Relaxed structures from a DFT study of these cases:
- a 2-atom Mg cluster on Al(111)
- a single Mg adatom on Al(111)
- a 3-atom Mg cluster on Al(111)
- a 4-atom Mg cluster on Al(111)
- a 5-atom Mg cluster on Al(111)
- a 6-atom Mg cluster on Al(111)

They can include metastable forms and reference structures, such as a clean host or a free molecule. Learned potentials proposed many of the starting structures, and made any amorphous part.

A slab (Al64Mg4), relaxed in RPBE with the first 32 atoms held:
68
Lattice="11.4993 0 0 5.7497 9.9587 0 0 0 25.8846" pbc="T T F"
Al 1.437 0.83 2.038
Al 4.313 0.83 2.038
Al 7.187 0.83 2.038
Al 10.062 0.83 2.038
Al 2.875 3.319 2.038
Al 5.75 3.319 2.038
Al 8.624 3.319 2.038
Al 11.499 3.319 2.038
Al 4.313 5.809 2.038
Al 7.187 5.809 2.038
Al 10.062 5.809 2.038
Al 12.936 5.809 2.038
Al 5.75 8.298 2.038
Al 8.625 8.298 2.038
Al 11.499 8.298 2.038
Al 14.374 8.298 2.038
Al 2.875 1.66 4.385
Al 5.75 1.66 4.385
Al 8.625 1.66 4.385
Al 11.499 1.66 4.385
Al 4.313 4.15 4.385
Al 7.187 4.15 4.385
Al 10.062 4.15 4.385
Al 12.936 4.15 4.385
Al 5.75 6.639 4.385
Al 8.625 6.639 4.385
Al 11.499 6.639 4.385
Al 14.374 6.639 4.385
Al 7.187 9.129 4.385
Al 10.062 9.129 4.385
Al 12.936 9.129 4.385
Al 15.812 9.129 4.385
Al 2.881 0.008 6.682
Al 5.755 0.006 6.696
Al 8.628 0.002 6.691
Al 11.494 0.004 6.695
Al 4.32 2.478 6.703
Al 7.189 2.488 6.688
Al 10.062 2.483 6.695
Al 12.928 2.485 6.683
Al 5.754 4.982 6.687
Al 8.629 4.97 6.678
Al 11.509 4.981 6.682
Al 14.368 4.992 6.703
Al 7.181 7.478 6.678
Al 10.071 7.474 6.671
Al 12.945 7.471 6.696
Al 15.811 7.472 6.688
Al 1.434 0.778 9.03
Al 10.054 0.826 9.047
Al 2.868 3.316 8.979
Al 5.789 3.298 9.015
Al 11.453 3.342 9.031
Al 7.245 5.843 9.001
Al 10.065 5.824 9.014
Al 4.311 5.854 9.015
Al 8.638 8.294 9.014
Al 11.507 8.304 9.048
Al 4.325 0.783 9.059
Al 7.201 0.82 9.057
Al 8.634 3.317 9.062
Al 12.902 5.845 9.059
Al 5.751 8.308 9.063
Al 14.372 8.317 9.056
Mg 12.816 2.418 11.421
Mg 5.927 5.086 11.399
Mg 4.414 2.399 11.492
Mg 14.345 5.112 11.492

A slab (Al64Mg4), relaxed in PBEsol with the first 32 atoms held:
68
Lattice="11.3542 0 0 5.6771 9.833 0 0 0 25.558" pbc="T T F"
Al 1.419 0.819 2.012
Al 4.258 0.819 2.012
Al 7.096 0.819 2.012
Al 9.935 0.819 2.012
Al 2.838 3.277 2.012
Al 5.677 3.277 2.012
Al 8.516 3.277 2.012
Al 11.354 3.277 2.012
Al 4.258 5.735 2.012
Al 7.096 5.735 2.012
Al 9.935 5.735 2.012
Al 12.773 5.735 2.012
Al 5.677 8.194 2.012
Al 8.516 8.194 2.012
Al 11.354 8.194 2.012
Al 14.193 8.194 2.012
Al 2.838 1.639 4.33
Al 5.677 1.639 4.33
Al 8.516 1.639 4.33
Al 11.354 1.639 4.33
Al 4.258 4.097 4.33
Al 7.096 4.097 4.33
Al 9.935 4.097 4.33
Al 12.773 4.097 4.33
Al 5.677 6.556 4.33
Al 8.516 6.556 4.33
Al 11.354 6.556 4.33
Al 14.193 6.556 4.33
Al 7.096 9.014 4.33
Al 9.935 9.014 4.33
Al 12.773 9.014 4.33
Al 15.613 9.014 4.33
Al 2.845 0.008 6.606
Al 5.683 0.006 6.62
Al 8.519 0.002 6.616
Al 11.349 0.003 6.62
Al 4.266 2.447 6.627
Al 7.099 2.457 6.613
Al 9.935 2.452 6.62
Al 12.765 2.454 6.608
Al 5.681 4.919 6.612
Al 8.52 4.907 6.603
Al 11.364 4.919 6.607
Al 14.186 4.929 6.627
Al 7.091 7.384 6.603
Al 9.944 7.38 6.596
Al 12.781 7.377 6.62
Al 15.611 7.378 6.613
Al 1.415 0.769 8.928
Al 9.927 0.815 8.945
Al 2.832 3.274 8.878
Al 5.716 3.257 8.914
Al 11.309 3.3 8.929
Al 4.257 5.78 8.913
Al 7.154 5.769 8.9
Al 9.938 5.75 8.913
Al 8.529 8.19 8.913
Al 11.362 8.199 8.946
Al 4.271 0.773 8.957
Al 7.111 0.81 8.954
Al 8.525 3.275 8.96
Al 12.739 5.771 8.957
Al 5.679 8.203 8.96
Al 14.191 8.212 8.954
Mg 12.654 2.388 11.289
Mg 5.852 5.021 11.267
Mg 4.358 2.369 11.359
Mg 14.164 5.047 11.359

A slab (Al64Mg4), relaxed in RPBE with the first 32 atoms held:
68
Lattice="11.4993 0 0 5.7497 9.9587 0 0 0 25.8846" pbc="T T F"
Al 1.437 0.83 2.038
Al 4.313 0.83 2.038
Al 7.187 0.83 2.038
Al 10.062 0.83 2.038
Al 2.875 3.319 2.038
Al 5.75 3.319 2.038
Al 8.624 3.319 2.038
Al 11.499 3.319 2.038
Al 4.313 5.809 2.038
Al 7.187 5.809 2.038
Al 10.062 5.809 2.038
Al 12.936 5.809 2.038
Al 5.75 8.298 2.038
Al 8.625 8.298 2.038
Al 11.499 8.298 2.038
Al 14.374 8.298 2.038
Al 2.875 1.66 4.385
Al 5.75 1.66 4.385
Al 8.625 1.66 4.385
Al 11.499 1.66 4.385
Al 4.313 4.15 4.385
Al 7.187 4.15 4.385
Al 10.062 4.15 4.385
Al 12.936 4.15 4.385
Al 5.75 6.639 4.385
Al 8.625 6.639 4.385
Al 11.499 6.639 4.385
Al 14.374 6.639 4.385
Al 7.187 9.129 4.385
Al 10.062 9.129 4.385
Al 12.936 9.129 4.385
Al 15.812 9.129 4.385
Al 0.009 0.005 6.683
Al 5.742 0.005 6.683
Al 8.624 0 6.669
Al 1.441 2.492 6.691
Al 4.31 2.492 6.691
Al 7.179 2.495 6.682
Al 10.07 2.495 6.683
Al 2.876 4.976 6.691
Al 5.755 4.983 6.688
Al 8.624 4.989 6.7
Al 11.496 4.983 6.688
Al 4.312 7.46 6.682
Al 7.195 7.464 6.7
Al 10.056 7.465 6.699
Al 12.937 7.461 6.683
Al 8.625 9.955 6.687
Al 7.19 0.83 9.03
Al 10.061 0.83 9.028
Al 2.876 3.32 9.024
Al 8.624 3.264 8.995
Al 10.095 5.793 9.043
Al 5.7 8.327 8.995
Al 8.626 8.336 9.041
Al 11.551 8.329 8.997
Al 14.375 8.301 9.03
Al 1.435 0.845 9.056
Al 4.316 0.845 9.054
Al 5.739 3.312 9.055
Al 11.51 3.311 9.056
Al 4.3 5.804 9.054
Al 7.157 5.792 9.051
Al 12.952 5.805 9.054
Mg 8.641 4.741 11.445
Mg 6.991 7.604 11.445
Mg 10.26 7.59 11.443
Mg 8.613 6.629 13.829

A slab (Al64Mg4), relaxed in PBEsol with the first 32 atoms held:
68
Lattice="11.3542 0 0 5.6771 9.833 0 0 0 25.558" pbc="T T F"
Al 1.419 0.819 2.012
Al 4.258 0.819 2.012
Al 7.096 0.819 2.012
Al 9.935 0.819 2.012
Al 2.838 3.277 2.012
Al 5.677 3.277 2.012
Al 8.516 3.277 2.012
Al 11.354 3.277 2.012
Al 4.258 5.735 2.012
Al 7.096 5.735 2.012
Al 9.935 5.735 2.012
Al 12.773 5.735 2.012
Al 5.677 8.194 2.012
Al 8.516 8.194 2.012
Al 11.354 8.194 2.012
Al 14.193 8.194 2.012
Al 2.838 1.639 4.33
Al 5.677 1.639 4.33
Al 8.516 1.639 4.33
Al 11.354 1.639 4.33
Al 4.258 4.097 4.33
Al 7.096 4.097 4.33
Al 9.935 4.097 4.33
Al 12.773 4.097 4.33
Al 5.677 6.556 4.33
Al 8.516 6.556 4.33
Al 11.354 6.556 4.33
Al 14.193 6.556 4.33
Al 7.096 9.014 4.33
Al 9.935 9.014 4.33
Al 12.773 9.014 4.33
Al 15.613 9.014 4.33
Al 0.008 0.005 6.608
Al 5.67 0.005 6.608
Al 8.516 0 6.594
Al 1.423 2.461 6.616
Al 4.255 2.461 6.615
Al 7.088 2.464 6.607
Al 9.943 2.464 6.607
Al 2.839 4.914 6.615
Al 5.682 4.92 6.612
Al 8.515 4.926 6.625
Al 11.351 4.92 6.612
Al 4.258 7.365 6.607
Al 7.104 7.37 6.625
Al 9.929 7.371 6.623
Al 12.774 7.366 6.607
Al 8.516 9.829 6.612
Al 7.099 0.82 8.928
Al 9.934 0.819 8.926
Al 8.515 3.223 8.893
Al 2.84 3.279 8.922
Al 7.067 5.719 8.949
Al 9.967 5.72 8.941
Al 5.628 8.222 8.894
Al 8.517 8.231 8.939
Al 11.405 8.223 8.895
Al 14.194 8.197 8.928
Al 1.417 0.834 8.954
Al 4.262 0.835 8.952
Al 5.667 3.27 8.953
Al 11.365 3.269 8.954
Al 4.246 5.731 8.952
Al 12.789 5.732 8.952
Mg 8.532 4.681 11.313
Mg 6.903 7.508 11.312
Mg 10.131 7.494 11.311
Mg 8.504 6.545 13.667

A slab (Al64Mg5), relaxed in r2SCAN+rVV10 with the first 32 atoms held:
69
Lattice="11.284 0 0 5.642 9.7722 0 0 0 25.4" pbc="T T F"
Al 1.41 0.814 2
Al 4.232 0.814 2
Al 7.052 0.814 2
Al 9.874 0.814 2
Al 2.821 3.257 2
Al 5.642 3.257 2
Al 8.463 3.257 2
Al 11.284 3.257 2
Al 4.232 5.7 2
Al 7.052 5.7 2
Al 9.874 5.7 2
Al 12.694 5.7 2
Al 5.642 8.143 2
Al 8.463 8.143 2
Al 11.284 8.143 2
Al 14.105 8.143 2
Al 2.821 1.629 4.303
Al 5.642 1.629 4.303
Al 8.463 1.629 4.303
Al 11.284 1.629 4.303
Al 4.232 4.072 4.303
Al 7.052 4.072 4.303
Al 9.874 4.072 4.303
Al 12.694 4.072 4.303
Al 5.642 6.515 4.303
Al 8.463 6.515 4.303
Al 11.284 6.515 4.303
Al 14.105 6.515 4.303
Al 7.052 8.958 4.303
Al 9.874 8.958 4.303
Al 12.694 8.958 4.303
Al 15.516 8.958 4.303
Al 4.233 2.431 6.579
Al 7.061 2.445 6.59
Al 9.874 2.447 6.619
Al 12.688 2.444 6.591
Al 5.649 4.893 6.571
Al 8.469 4.885 6.592
Al 11.281 4.884 6.592
Al 14.101 4.892 6.57
Al 7.062 7.332 6.589
Al 9.876 7.328 6.592
Al 12.69 7.332 6.589
Al 15.518 7.338 6.578
Al 5.643 9.762 6.592
Al 8.468 9.766 6.59
Al 11.283 9.767 6.59
Al 14.109 9.763 6.592
Al 1.445 0.784 8.876
Al 4.235 0.815 8.932
Al 7.024 0.786 8.873
Al 9.877 0.803 8.886
Al 2.858 3.298 8.863
Al 5.61 3.298 8.862
Al 8.463 3.3 8.916
Al 11.291 3.299 8.917
Al 4.234 5.703 8.878
Al 7.059 5.713 8.907
Al 9.877 5.719 8.918
Al 12.693 5.714 8.906
Al 5.651 8.092 8.899
Al 8.479 8.132 8.906
Al 11.274 8.134 8.908
Al 14.102 8.093 8.897
Mg 1.652 2.495 11.244
Mg 6.817 2.497 11.242
Mg 5.758 9.654 11.301
Mg 13.99 9.653 11.298
Mg 9.876 2.558 11.376

A slab (Al64Mg5), relaxed in r2SCAN+rVV10 with the first 32 atoms held:
69
Lattice="11.284 0 0 5.642 9.7722 0 0 0 25.4" pbc="T T F"
Al 1.41 0.814 2
Al 4.232 0.814 2
Al 7.052 0.814 2
Al 9.874 0.814 2
Al 2.821 3.257 2
Al 5.642 3.257 2
Al 8.463 3.257 2
Al 11.284 3.257 2
Al 4.232 5.7 2
Al 7.052 5.7 2
Al 9.874 5.7 2
Al 12.694 5.7 2
Al 5.642 8.143 2
Al 8.463 8.143 2
Al 11.284 8.143 2
Al 14.105 8.143 2
Al 2.821 1.629 4.303
Al 5.642 1.629 4.303
Al 8.463 1.629 4.303
Al 11.284 1.629 4.303
Al 4.232 4.072 4.303
Al 7.052 4.072 4.303
Al 9.874 4.072 4.303
Al 12.694 4.072 4.303
Al 5.642 6.515 4.303
Al 8.463 6.515 4.303
Al 11.284 6.515 4.303
Al 14.105 6.515 4.303
Al 7.052 8.958 4.303
Al 9.874 8.958 4.303
Al 12.694 8.958 4.303
Al 15.516 8.958 4.303
Al 2.823 0 6.583
Al 5.649 0.004 6.578
Al 8.469 0.012 6.586
Al 1.411 2.441 6.574
Al 4.224 2.444 6.589
Al 7.065 2.443 6.587
Al 9.88 2.447 6.566
Al 5.651 4.892 6.595
Al 8.465 4.894 6.593
Al 11.282 4.888 6.574
Al 14.099 4.883 6.587
Al 4.241 7.335 6.595
Al 7.056 7.331 6.598
Al 9.875 7.331 6.584
Al 12.692 7.324 6.59
Al 5.65 9.77 6.594
Al 1.417 0.813 8.909
Al 4.228 0.805 8.903
Al 7.065 0.824 8.939
Al 9.897 0.862 8.874
Al 2.778 3.23 8.894
Al 5.63 3.212 8.876
Al 8.516 3.256 8.874
Al 11.285 3.258 8.875
Al 4.223 5.697 8.891
Al 7.093 5.718 8.922
Al 9.877 5.708 8.908
Al 12.651 5.678 8.895
Al 11.275 8.146 8.904
Al 5.679 8.168 8.921
Al 8.481 8.153 8.917
Al 14.061 8.16 8.877
Mg 7.194 3.883 11.25
Mg 4.166 3.907 11.301
Mg 13.93 6.548 11.302
Mg 15.436 9.176 11.25
Mg 5.724 6.56 11.378

A slab (Al64Mg5), relaxed in r2SCAN+rVV10 with the first 32 atoms held:
69
Lattice="11.284 0 0 5.642 9.7722 0 0 0 25.4" pbc="T T F"
Al 1.41 0.814 2
Al 4.232 0.814 2
Al 7.052 0.814 2
Al 9.874 0.814 2
Al 2.821 3.257 2
Al 5.642 3.257 2
Al 8.463 3.257 2
Al 11.284 3.257 2
Al 4.232 5.7 2
Al 7.052 5.7 2
Al 9.874 5.7 2
Al 12.694 5.7 2
Al 5.642 8.143 2
Al 8.463 8.143 2
Al 11.284 8.143 2
Al 14.105 8.143 2
Al 2.821 1.629 4.303
Al 5.642 1.629 4.303
Al 8.463 1.629 4.303
Al 11.284 1.629 4.303
Al 4.232 4.072 4.303
Al 7.052 4.072 4.303
Al 9.874 4.072 4.303
Al 12.694 4.072 4.303
Al 5.642 6.515 4.303
Al 8.463 6.515 4.303
Al 11.284 6.515 4.303
Al 14.105 6.515 4.303
Al 7.052 8.958 4.303
Al 9.874 8.958 4.303
Al 12.694 8.958 4.303
Al 15.516 8.958 4.303
Al 0.006 0.004 6.598
Al 2.826 0.009 6.591
Al 5.637 0.007 6.593
Al 8.462 0.002 6.574
Al 4.229 2.445 6.589
Al 7.045 2.445 6.593
Al 9.882 2.441 6.587
Al 12.692 2.454 6.586
Al 5.637 4.879 6.591
Al 8.467 4.882 6.586
Al 11.28 4.89 6.596
Al 14.096 4.885 6.586
Al 4.233 7.324 6.599
Al 7.05 7.332 6.587
Al 9.88 7.33 6.587
Al 12.702 7.325 6.587
Al 7.045 5.697 8.85
Al 4.231 0.823 8.94
Al 7.054 0.815 8.897
Al 9.876 0.81 8.907
Al 1.411 0.872 8.904
Al 8.47 3.199 8.895
Al 2.816 3.262 8.898
Al 5.635 3.255 8.939
Al 11.289 3.265 8.917
Al 4.184 5.675 8.904
Al 9.893 5.691 8.904
Al 12.692 5.696 8.917
Al 14.112 8.147 8.907
Al 5.624 8.157 8.916
Al 8.463 8.153 8.85
Al 11.341 8.169 8.896
Mg 8.36 4.745 11.26
Mg 5.574 6.356 11.276
Mg 9.948 7.492 11.261
Mg 7.164 9.105 11.276
Mg 7.768 6.92 13.178

A slab (Al64Mg5), relaxed in RPBE with the first 32 atoms held:
69
Lattice="11.4993 0 0 5.7497 9.9587 0 0 0 25.8846" pbc="T T F"
Al 1.437 0.83 2.038
Al 4.313 0.83 2.038
Al 7.187 0.83 2.038
Al 10.062 0.83 2.038
Al 2.875 3.319 2.038
Al 5.75 3.319 2.038
Al 8.624 3.319 2.038
Al 11.499 3.319 2.038
Al 4.313 5.809 2.038
Al 7.187 5.809 2.038
Al 10.062 5.809 2.038
Al 12.936 5.809 2.038
Al 5.75 8.298 2.038
Al 8.625 8.298 2.038
Al 11.499 8.298 2.038
Al 14.374 8.298 2.038
Al 2.875 1.66 4.385
Al 5.75 1.66 4.385
Al 8.625 1.66 4.385
Al 11.499 1.66 4.385
Al 4.313 4.15 4.385
Al 7.187 4.15 4.385
Al 10.062 4.15 4.385
Al 12.936 4.15 4.385
Al 5.75 6.639 4.385
Al 8.625 6.639 4.385
Al 11.499 6.639 4.385
Al 14.374 6.639 4.385
Al 7.187 9.129 4.385
Al 10.062 9.129 4.385
Al 12.936 9.129 4.385
Al 15.812 9.129 4.385
Al 2.877 0.001 6.687
Al 5.757 0.005 6.682
Al 8.63 0.012 6.69
Al 1.438 2.487 6.677
Al 4.305 2.49 6.693
Al 7.2 2.49 6.69
Al 10.069 2.494 6.669
Al 5.759 4.986 6.699
Al 8.626 4.988 6.697
Al 11.498 4.982 6.678
Al 14.368 4.976 6.691
Al 4.322 7.475 6.699
Al 7.191 7.471 6.702
Al 10.063 7.471 6.687
Al 12.934 7.463 6.693
Al 5.758 9.956 6.698
Al 1.444 0.828 9.049
Al 4.308 0.82 9.043
Al 10.086 0.879 9.013
Al 2.831 3.292 9.033
Al 5.738 3.273 9.015
Al 8.679 3.318 9.013
Al 11.5 3.32 9.014
Al 4.304 5.806 9.031
Al 10.065 5.817 9.048
Al 12.892 5.786 9.035
Al 11.49 8.302 9.043
Al 14.329 8.316 9.017
Al 7.2 0.839 9.08
Al 7.229 5.827 9.062
Al 5.787 8.324 9.061
Al 8.643 8.309 9.057
Mg 7.331 3.957 11.434
Mg 15.73 9.351 11.435
Mg 4.245 3.981 11.487
Mg 14.196 6.673 11.488
Mg 5.833 6.685 11.565

A slab (Al64Mg5), relaxed in PBEsol with the first 32 atoms held:
69
Lattice="11.3542 0 0 5.6771 9.833 0 0 0 25.558" pbc="T T F"
Al 1.419 0.819 2.012
Al 4.258 0.819 2.012
Al 7.096 0.819 2.012
Al 9.935 0.819 2.012
Al 2.838 3.277 2.012
Al 5.677 3.277 2.012
Al 8.516 3.277 2.012
Al 11.354 3.277 2.012
Al 4.258 5.735 2.012
Al 7.096 5.735 2.012
Al 9.935 5.735 2.012
Al 12.773 5.735 2.012
Al 5.677 8.194 2.012
Al 8.516 8.194 2.012
Al 11.354 8.194 2.012
Al 14.193 8.194 2.012
Al 2.838 1.639 4.33
Al 5.677 1.639 4.33
Al 8.516 1.639 4.33
Al 11.354 1.639 4.33
Al 4.258 4.097 4.33
Al 7.096 4.097 4.33
Al 9.935 4.097 4.33
Al 12.773 4.097 4.33
Al 5.677 6.556 4.33
Al 8.516 6.556 4.33
Al 11.354 6.556 4.33
Al 14.193 6.556 4.33
Al 7.096 9.014 4.33
Al 9.935 9.014 4.33
Al 12.773 9.014 4.33
Al 15.613 9.014 4.33
Al 0.007 -0.001 6.622
Al 2.84 0.002 6.614
Al 5.684 0.004 6.613
Al 8.52 0.011 6.618
Al 1.419 2.454 6.607
Al 4.248 2.457 6.619
Al 7.108 2.456 6.618
Al 9.942 2.463 6.596
Al 5.686 4.919 6.62
Al 8.518 4.923 6.622
Al 11.351 4.919 6.607
Al 14.181 4.91 6.615
Al 4.264 7.382 6.62
Al 7.102 7.378 6.623
Al 9.937 7.375 6.614
Al 12.768 7.367 6.62
Al 4.253 0.812 8.944
Al 9.957 0.871 8.913
Al 2.79 3.248 8.937
Al 5.666 3.231 8.907
Al 8.571 3.272 8.913
Al 11.353 3.277 8.917
Al 4.249 5.731 8.912
Al 12.724 5.71 8.938
Al 7.139 5.753 8.945
Al 5.714 8.221 8.944
Al 11.346 8.195 8.944
Al 14.147 8.211 8.908
Al 1.423 0.816 8.952
Al 7.109 0.828 8.992
Al 9.935 5.741 8.951
Al 8.53 8.202 8.951
Mg 4.19 3.94 11.33
Mg 7.238 3.925 11.275
Mg 14.024 6.58 11.33
Mg 15.542 9.223 11.275
Mg 5.771 6.608 11.4

A slab (Al64Mg5), relaxed in RPBE with the first 32 atoms held:
69
Lattice="11.4993 0 0 5.7497 9.9587 0 0 0 25.8846" pbc="T T F"
Al 1.437 0.83 2.038
Al 4.313 0.83 2.038
Al 7.187 0.83 2.038
Al 10.062 0.83 2.038
Al 2.875 3.319 2.038
Al 5.75 3.319 2.038
Al 8.624 3.319 2.038
Al 11.499 3.319 2.038
Al 4.313 5.809 2.038
Al 7.187 5.809 2.038
Al 10.062 5.809 2.038
Al 12.936 5.809 2.038
Al 5.75 8.298 2.038
Al 8.625 8.298 2.038
Al 11.499 8.298 2.038
Al 14.374 8.298 2.038
Al 2.875 1.66 4.385
Al 5.75 1.66 4.385
Al 8.625 1.66 4.385
Al 11.499 1.66 4.385
Al 4.313 4.15 4.385
Al 7.187 4.15 4.385
Al 10.062 4.15 4.385
Al 12.936 4.15 4.385
Al 5.75 6.639 4.385
Al 8.625 6.639 4.385
Al 11.499 6.639 4.385
Al 14.374 6.639 4.385
Al 7.187 9.129 4.385
Al 10.062 9.129 4.385
Al 12.936 9.129 4.385
Al 15.812 9.129 4.385
Al 0.008 0.001 6.707
Al 2.877 0.009 6.697
Al 5.74 0.005 6.695
Al 8.623 0.001 6.67
Al 4.311 2.49 6.688
Al 7.178 2.495 6.694
Al 10.068 2.488 6.69
Al 12.93 2.498 6.686
Al 5.743 4.973 6.698
Al 8.627 4.975 6.699
Al 11.491 4.984 6.695
Al 14.364 4.981 6.686
Al 4.316 7.462 6.708
Al 7.183 7.471 6.692
Al 10.067 7.469 6.699
Al 12.941 7.465 6.69
Al 7.185 0.831 9.017
Al 10.061 0.827 9.035
Al 2.869 3.323 9.018
Al 11.5 3.326 9.043
Al 7.176 5.807 8.983
Al 10.084 5.797 9.047
Al 12.932 5.806 9.042
Al 8.62 8.308 8.984
Al 14.376 8.301 9.035
Al 4.308 0.84 9.077
Al 1.433 0.892 9.061
Al 5.738 3.318 9.076
Al 8.63 3.253 9.05
Al 4.256 5.782 9.061
Al 5.723 8.315 9.066
Al 11.56 8.327 9.05
Mg 8.512 4.839 11.431
Mg 5.687 6.471 11.446
Mg 10.127 7.638 11.432
Mg 7.303 9.269 11.447
Mg 7.915 7.048 13.397

A slab (Al64Mg5), relaxed in PBEsol with the first 32 atoms held:
69
Lattice="11.3542 0 0 5.6771 9.833 0 0 0 25.558" pbc="T T F"
Al 1.419 0.819 2.012
Al 4.258 0.819 2.012
Al 7.096 0.819 2.012
Al 9.935 0.819 2.012
Al 2.838 3.277 2.012
Al 5.677 3.277 2.012
Al 8.516 3.277 2.012
Al 11.354 3.277 2.012
Al 4.258 5.735 2.012
Al 7.096 5.735 2.012
Al 9.935 5.735 2.012
Al 12.773 5.735 2.012
Al 5.677 8.194 2.012
Al 8.516 8.194 2.012
Al 11.354 8.194 2.012
Al 14.193 8.194 2.012
Al 2.838 1.639 4.33
Al 5.677 1.639 4.33
Al 8.516 1.639 4.33
Al 11.354 1.639 4.33
Al 4.258 4.097 4.33
Al 7.096 4.097 4.33
Al 9.935 4.097 4.33
Al 12.773 4.097 4.33
Al 5.677 6.556 4.33
Al 8.516 6.556 4.33
Al 11.354 6.556 4.33
Al 14.193 6.556 4.33
Al 7.096 9.014 4.33
Al 9.935 9.014 4.33
Al 12.773 9.014 4.33
Al 15.613 9.014 4.33
Al 0.005 0.003 6.627
Al 2.843 0.011 6.618
Al 5.67 0.007 6.622
Al 8.514 0.001 6.603
Al 4.256 2.459 6.621
Al 7.086 2.461 6.622
Al 9.943 2.455 6.617
Al 12.768 2.469 6.614
Al 5.669 4.907 6.619
Al 8.519 4.91 6.614
Al 11.349 4.92 6.623
Al 14.181 4.916 6.614
Al 4.258 7.369 6.628
Al 7.092 7.377 6.608
Al 9.943 7.375 6.614
Al 12.78 7.37 6.617
Al 7.095 0.82 8.931
Al 9.937 0.814 8.947
Al 1.416 0.88 8.942
Al 8.522 3.214 8.934
Al 2.832 3.282 8.932
Al 4.204 5.709 8.942
Al 7.088 5.735 8.871
Al 9.954 5.725 8.933
Al 5.655 8.208 8.948
Al 8.512 8.201 8.871
Al 11.413 8.221 8.934
Al 14.199 8.195 8.947
Al 4.253 0.825 8.988
Al 5.669 3.278 8.988
Al 11.354 3.285 8.957
Al 12.767 5.733 8.957
Mg 8.402 4.783 11.283
Mg 5.616 6.392 11.296
Mg 9.995 7.541 11.283
Mg 7.21 9.151 11.296
Mg 7.812 6.963 13.218

A slab (Al64Mg6), relaxed in r2SCAN+rVV10 with the first 32 atoms held:
70
Lattice="11.284 0 0 5.642 9.7722 0 0 0 25.4" pbc="T T F"
Al 1.41 0.814 2
Al 4.232 0.814 2
Al 7.052 0.814 2
Al 9.874 0.814 2
Al 2.821 3.257 2
Al 5.642 3.257 2
Al 8.463 3.257 2
Al 11.284 3.257 2
Al 4.232 5.7 2
Al 7.052 5.7 2
Al 9.874 5.7 2
Al 12.694 5.7 2
Al 5.642 8.143 2
Al 8.463 8.143 2
Al 11.284 8.143 2
Al 14.105 8.143 2
Al 2.821 1.629 4.303
Al 5.642 1.629 4.303
Al 8.463 1.629 4.303
Al 11.284 1.629 4.303
Al 4.232 4.072 4.303
Al 7.052 4.072 4.303
Al 9.874 4.072 4.303
Al 12.694 4.072 4.303
Al 5.642 6.515 4.303
Al 8.463 6.515 4.303
Al 11.284 6.515 4.303
Al 14.105 6.515 4.303
Al 7.052 8.958 4.303
Al 9.874 8.958 4.303
Al 12.694 8.958 4.303
Al 15.516 8.958 4.303
Al 0 0.001 6.612
Al 8.467 0.002 6.614
Al 4.232 2.434 6.566
Al 7.065 2.438 6.588
Al 9.874 2.443 6.612
Al 12.684 2.437 6.589
Al 5.652 4.893 6.566
Al 8.471 4.891 6.586
Al 11.279 4.89 6.586
Al 14.097 4.892 6.566
Al 7.06 7.334 6.586
Al 9.876 7.331 6.593
Al 12.691 7.335 6.587
Al 15.517 7.343 6.588
Al 8.463 9.767 6.586
Al 11.287 9.768 6.587
Al 1.449 0.797 8.9
Al 4.234 0.804 8.903
Al 7.019 0.798 8.901
Al 9.876 0.817 8.937
Al 2.856 3.278 8.854
Al 5.609 3.279 8.851
Al 8.466 3.302 8.899
Al 11.286 3.3 8.899
Al 4.232 5.663 8.852
Al 7.065 5.709 8.902
Al 9.876 5.723 8.902
Al 12.686 5.708 8.904
Al 5.682 8.125 8.899
Al 8.483 8.136 8.902
Al 11.27 8.136 8.904
Al 14.073 8.123 8.901
Mg 1.627 2.572 11.255
Mg 6.836 2.587 11.255
Mg 4.252 7.072 11.255
Mg 9.874 2.607 11.372
Mg 5.783 9.696 11.372
Mg 13.968 9.694 11.371

A slab (Al64Mg6), relaxed in r2SCAN+rVV10 with the first 32 atoms held:
70
Lattice="11.284 0 0 5.642 9.7722 0 0 0 25.4" pbc="T T F"
Al 1.41 0.814 2
Al 4.232 0.814 2
Al 7.052 0.814 2
Al 9.874 0.814 2
Al 2.821 3.257 2
Al 5.642 3.257 2
Al 8.463 3.257 2
Al 11.284 3.257 2
Al 4.232 5.7 2
Al 7.052 5.7 2
Al 9.874 5.7 2
Al 12.694 5.7 2
Al 5.642 8.143 2
Al 8.463 8.143 2
Al 11.284 8.143 2
Al 14.105 8.143 2
Al 2.821 1.629 4.303
Al 5.642 1.629 4.303
Al 8.463 1.629 4.303
Al 11.284 1.629 4.303
Al 4.232 4.072 4.303
Al 7.052 4.072 4.303
Al 9.874 4.072 4.303
Al 12.694 4.072 4.303
Al 5.642 6.515 4.303
Al 8.463 6.515 4.303
Al 11.284 6.515 4.303
Al 14.105 6.515 4.303
Al 7.052 8.958 4.303
Al 9.874 8.958 4.303
Al 12.694 8.958 4.303
Al 15.516 8.958 4.303
Al 0.001 0.001 6.6
Al 2.825 0.002 6.585
Al 5.639 0.002 6.584
Al 8.464 0.001 6.599
Al 1.411 2.444 6.595
Al 4.232 2.443 6.581
Al 7.053 2.443 6.593
Al 9.875 2.444 6.6
Al 2.821 4.887 6.582
Al 5.643 4.887 6.581
Al 8.461 4.889 6.584
Al 11.288 4.889 6.585
Al 4.233 7.33 6.593
Al 7.054 7.326 6.585
Al 9.874 7.33 6.553
Al 12.695 7.326 6.584
Al 1.449 0.836 8.901
Al 4.231 0.814 8.915
Al 7.015 0.831 8.9
Al 9.874 0.815 8.944
Al 2.838 3.269 8.906
Al 5.627 3.266 8.904
Al 8.428 3.278 8.897
Al 11.32 3.284 8.902
Al 4.234 5.683 8.904
Al 7.056 5.701 8.916
Al 9.876 5.74 8.855
Al 12.695 5.704 8.917
Al 5.647 8.102 8.899
Al 8.498 8.126 8.855
Al 11.252 8.126 8.853
Al 14.105 8.103 8.897
Mg 9.858 4.322 11.256
Mg 7.27 8.834 11.256
Mg 12.482 8.822 11.256
Mg 8.321 1.704 11.368
Mg 11.417 1.709 11.369
Mg 15.517 8.797 11.368
